Formula; Symmetry; System; Method; Remark; Electron effective mass [m_0]; lab value
HgTe; P3221; -; DFT-PBEsol; doubtful; 0.29; HgTe (phase not stated): electron mass = 0.03 m_e (weighted average over directions)
HgZn5Se6; Pm; -; DFT-r2SCAN; -; 0.10; -
Pb2ZrSnO6; Amm2; -3% biaxial strain in the (100) plane; DFT-PBEsol; doubtful; 0.33; -
ordered Mg0.5Zn0.5O; P3m1; +2% biaxial strain in the (10-10) plane; DFT-PBEsol; -; 0.24; -